Simulation summary

Task: estimate the r2SCAN on r2SCAN+rVV10 geometries result for a C atom (in C9H21O3Ti; bonded to H, O and 2 C; one of 3 alike) of the adsorbed product of the step N-H* + Ti(OiPr)4 → N-Ti(OiPr)3* + iPrOH on NH-terminated TiN(111) (1 ML of NH on the sites of the next N layer) (adsorbed at an areal density of 1.08/nm²) (remark: an idealized termination; the product may have lower forms; the hole is probably overscreened in this small cell).
Answer: Bader charge of C with the core hole (hole charge included) -0.53 e and adsorbate's uptake of Bader electrons in response to core ionisation (overstates the charge transfer) 0.64

Q: What does HSE06 give for Fe on Ga's site near the interface of amorphous Al2O3 on amorphous InGa3Zn2O8 (0.4 Å into the amorphous InGa3Zn2O8 from interface 1, at a site bonded to 4 O) (remark: one site in one model; the glass itself may hold the carrier; includes a wider rearrangement of the stack; not converged with the cell's size; an unsure charge correction; includes rebonding)?
A: The energy of the vertical +3 → +2 charge transition level measured from the valence band edge of amorphous InGa3Zn2O8 is 2.41 eV, the relaxation energy after the vertical transition from charge +3 to +2 is 1.63 eV and the mass-weighted structural difference between the equilibrium geometries in charge states +3 and +2 is 5.0 amu^½ Å.

Task: estimate the HSE06 result for the V_O-Zr_Y complex in bixbyite yttrium oxide (charge 0, spin 1/2, on the Y site with 6 O at a mean 2.28 Å, about C1 symmetry, nucleus: Y with 5 O at 2.22 to 2.35 Å, 3.76 Å from the atom with the most spin) (remark: the isotropic part lacks core polarization).
Answer: smallest-magnitude principal value of the ⁸⁹Y hyperfine tensor -14.1 MHz, intermediate-magnitude principal value of the ⁸⁹Y hyperfine tensor -15.2 MHz and largest-magnitude principal component of A(⁸⁹Y) -19.7 MHz

Task: estimate the ωB97M-V/C-PCM//B3LYP-D4 result for the Ge–Si oxidation reaction between HO2⁻ and the GeH2(SiH3)–SiH3 molecular cluster model of SiGe in aqueous solution (with 4 more explicit water molecules and 1 mol dm⁻³ etchant, oxidation in more than one step, not the most favourable route found) (remark: this method missed its lab check; ωB97M-V's barriers for Ge and SiGe are far above those from measured etch rates).
Answer: Gibbs free energy of activation ΔG‡ at 25 °C for the greatest climb from the reactants or any previously reached minimum 39.4 kJ/mol

Task: estimate the r2SCAN+rVV10 on r2SCAN geometries result for cleavage on the (111) plane of AlP (aluminum phosphide) (space group F-43m) (cleaved between atomic layers 2.37 Å apart, one surface Al-terminated and the other P-terminated) (remark: not checked against measurements; may depend on the slab's thickness).
Answer: ideal work of separation to form two surfaces relaxed with (1×1) periodicity 3.87 J/m^2 and unrelaxed cleavage energy (total for both faces) 3.95 J/m^2

Task: estimate the HSE06 result for an O vacancy near the interface of orthorhombic Hf0.5Zr0.5O2(100) on amorphous Al2O3 (0.1 Å into the orthorhombic Hf0.5Zr0.5O2 from interface 2, at a site bonded to 1 Al + 1 Hf + 1 Zr) (remark: one site in one model; this method missed its lab check).
Answer: one third of the trace of the 91Zr hyperfine tensor A, atom with the most spin, charge state +1 -80.5 MHz

Q: What does r2SCAN give for dissolved Ni in Ta4N5 (space group I4/m) (Δμi ≤ 0 and vacancy E_f ≥ 0 as the only bounds on the rich limits, no limits from other compounds) (remark: not checked against measurements)?
A: The Q_int (equilibrium, Ta-rich, from the most stable site) is 6.03 eV and the Q_int (equilibrium, N-rich, from the most stable site) is 5.96 eV.

Task: estimate the HSE06 on r2SCAN geometries result for a Ga atom (neighbours O at 1.81, 1.90 and 1.90 Å; nearest metal Ga at 2.93 Å; 2.23 Å from the defect) with the most spin in its sphere at an O vacancy holding one H (charge 0; as H on metal; the missing O was bonded to 1 Ga and 3 Zn; nearest metals Zn at 1.8 Å, Zn at 2.0 Å, Ga at 2.2 Å, Zn at 2.5 Å and Zn at 3.2 Å) in amorphous In-Ga-Zn oxide (In:Ga:Zn = 1:3:6) (remark: not checked against measurements; a learned potential made the glass; this method's Ga and In couplings were 30 to 70% too small in two measured radicals; the isotropic part lacks core polarization; this form is never the stable one in HSE06).
Answer: ⁶⁹Ga isotropic HFC constant 2276 MHz, ⁶⁹Ga principal hyperfine coupling (smallest in magnitude) 2213 MHz, ⁶⁹Ga hyperfine principal value (intermediate in magnitude) 2215 MHz and ⁶⁹Ga hyperfine tensor eigenvalue of greatest magnitude 2401 MHz

Q: What does r2SCAN+rVV10 give for a gain peak (mostly the antisymmetric C-H stretch of CH3 bonded to C; the highest in wavenumber of 3 such) in the infrared difference spectrum (after less before, reacting groups only, field normal to the surface, 20 cm-1 line width) of the step AsH2C(CH3)3(g) → AsHC(CH3)3* + H* (at two bonded surface atoms (bare Al and bare As)) on adsorbate-free AlAs(110) (1.4 nm² supercell) (remark: not checked against measurements; the product may have lower forms)?
A: The integrated absorption intensity A gained per cell, as for one IR line of equal height is 9.6 km/mol.

Task: estimate the harmonic transition-state theory on RPBE//rev-vdW-DF2 result for H2(a) → 2 H(a) over Ru(10-15) predosed with H to 14.8 atoms/nm² (1.35 nm² surface supercell) (remark: the layer has a lower arrangement that the search missed).
Answer: log10 of the reactive sticking coefficient at 300 °C, neglecting site blocking by the layer -1.8

Q: What does HSE06 give for the Sc_Hf-C_O complex in monoclinic hafnium oxide (charge +1, spin 1, on the O site with 3 Hf at a mean 2.08 Å, about C1 symmetry, nucleus: Hf with 7 O at 2.03 to 2.32 Å, 3.16 Å from the atom with the most spin) (remark: the ground state is unsure; the isotropic part lacks core polarization)?
A: The ¹⁷⁷Hf principal hyperfine coupling constant (smallest in magnitude) is 15.6 MHz, the hafnium-177 hyperfine interaction tensor eigenvalue with the middle absolute value is 16.0 MHz and the ¹⁷⁷Hf HFC principal value Aii (greatest in magnitude) is 19.3 MHz.

Task: estimate the ωB97X-D3(BJ) result for the protonolysis reaction TaHF4(g) + H2(g) → TaH2F3(g) + HF(g).
Answer: ΔS_rxn at 298 K and 1 bar 23.0 J/(mol K) and ΣZPE(products) − ΣZPE(reactants) 11.5 kJ/mol

Q: What does optB88-vdW on rev-vdW-DF2 geometries give for an ordered monolayer of the carboxylic acid C12H22O2 (R-COOH → RCOO* + ½ H2, R = undec-10-enyl) on bare (111)-oriented aluminum surface (remark: this kind of calculation missed its lab check)?
A: The energetically most favorable coverage on a per-molecule basis (out of 3.63, 4.15 and 4.84) is 4.15 molecules/nm².

Q: What does HISS give for V_N defect in the interface region of Al2O3 on Al0.25Ga0.75N(0001) (Al2O3/Al0.25Ga0.75N interface 1, gallium-polar (0001) orientation of the Al0.25Ga0.75N, 1.5 Å into the Al0.25Ga0.75N) (remark: one site in one model; the defect moves or rebonds away from this site; includes a wider rearrangement of the stack; an unsure charge correction; the same calculation in HSE06 missed its lab check)?
A: The Et − Ev (+3/+1), Al0.25Ga0.75N is 2.87 eV.

Q: What does HSE06-D3//r2SCAN+rVV10 give for InMe3 adsorbed on fluorinated wurtzite ZnO(0001), with 5.6 bridging F per nm² (associative (non-dissociative) adsorption at 0.92 nm⁻²) (remark: not checked against measurements; the slab has an unscreened polarization field; at best metastable, as a reacted form is lower in r2SCAN+rVV10; a bond of the surface opens)?
A: The Ead (negative values indicate attraction to the surface) is -1.42 eV.

Task: estimate the PBEsol result for Sb at the Σ13 (320)[001] symmetric tilt grain boundary in fcc Cu (one solute atom per 0.69 nm²) (remark: the same calculation in r2SCAN missed its lab check).
Answer: segregation energy at the most stable site, relative to a substitutional site in bulk Cu (negative = favorable segregation) -0.99 eV

Q: What does r2SCAN molecular dynamics give for one impact of a neutral 50 eV Ar atom on SiO2(101) (α-cristobalite), 4.9 nm⁻² single silanols + 2.5 nm⁻² added HF (normal impact, in-plane distance from the aim point 1.30 Å for O (depth 1.1 Å) and 0.26 Å for Si (depth 2.1 Å), sample at 0 K, depths referenced to the topmost host atom, negative outward) (remark: one trajectory, not a mean)?
A: The potential energy gained by the system at time 26.2 fs is 11.52 eV, the potential energy gained by the system at time 32.1 fs is 25.92 eV, the potential energy gained by the system at time 50.3 fs is 25.03 eV, the potential energy gained by the system at time 128.3 fs is 28.24 eV, the potential energy gained by the system at time 208.8 fs is 20.88 eV and the potential energy gained by the system at time 262.2 fs is 18.68 eV.

Q: What does rev-vdW-DF2 give for the decomposition of surface-bound CH3CH(CH3)OH to surface-bound CH3C(CH3)OH and H on Mo(110) with 5.3 coadsorbed Br atoms per nm² (1.12 nm² surface supercell) (remark: the layer rearranges into a higher form than its reference, and a lower one may exist)?
A: The d(C–H) at the transition state for the bond being cleaved is 1.72 Å, the imaginary frequency of the transition state (magnitude, rigid slab) is 776 1/cm, the q_Bader(ads) at the TS is -0.29 e and the ZPE correction to Ea,fwd is -0.21 eV.

Q: What does HSE06 on r2SCAN+rVV10 geometries give for monoclinic (P21/c) Hf0.5Zr0.5O2 with Ag on 6.25% of the cation sites and compensating vacancies on 4.69% of the O sites (stress-free, one quasi-random Hf15Zr15Ag2O61 cell) (remark: not checked against measurements)?
A: The calculated electronic band gap (counting any defect levels) is 3.86 eV.

Q: What does HSE06 give for C on Si's site in beta-Si3N4 (space group P63/m) (net spin 0 μB at charge 0 and 1 μB at charge -1) (remark: one charge is never the lowest (negative U); the carrier changes its orbital on the way; from an extrapolated curve; such barriers missed their lab check, and real ones can be far lower)?
A: The classical barrier to electron trapping by the defect in charge state 0, from configuration-coordinate curves is 0.12 eV, the electron capture barrier from Marcus theory (initial charge state 0) is 0.03 eV and the Marcus hole-capture barrier, q = -1 is 0.71 eV.

Task: estimate the r2SCAN result for a C dangling bond (backed by three C, a C on a Si site of the top layer) with As in place of the C near the interface of SiO2 on the polar faces of 4H-SiC (model 4) (at a depth of 1.1 Å in 4H-SiC, measured from interface 1 between its Si face (0001) and SiO2) (remark: one site in one model; shallow levels aren't counted).
Answer: energetically favored charge state across the whole 4H-SiC bandgap 0.00 e

Task: estimate the r2SCAN on HSE06 geometries result for the Y_Al-Ca_Al complex in α-alumina (space group R-3c) (charge 0, spin 1/2, about C1 symmetry, nucleus: Y with 8 O at 2.07 to 3.00 Å, part of the defect, 4.13 Å from the atom with the most spin) (remark: the isotropic part lacks core polarization).
Answer: ⁸⁹Y isotropic hyperfine coupling constant -10.7 MHz and Y-89 axial HFCC b (A∥ = a_iso + 2b) -5.08 MHz

Task: estimate the r2SCAN result for a vacancy of In next to interstitial H in InGaZnO4 (space group P2/m) (with its cations ordered, on the In site with 6 O neighbours at a mean 2.19 Å, net spin 1 μB at charge -1 and 0 μB at charge -2) (remark: from an extrapolated curve; such values missed their lab check).
Answer: ΔE_rel at q = -1, initial geometry q = -2 0.43 eV and Huang–Rhys factor for lattice relaxation after the charge-state change -2 → -1, evaluated in charge state -1 11

Q: What does r2SCAN+rVV10 give for the reaction Cl* + H* → HCl(g) (recombinative desorption) at neighbouring atoms of two dimers in one row (Ge-Cl and Ge-H) on otherwise clean Ge(001)-(2×1) with the first atom dimerised to one Ga atom (surface cell area 2.56 nm²)?
A: The zero-point energy correction to the reaction energy to the separated products is -0.06 eV.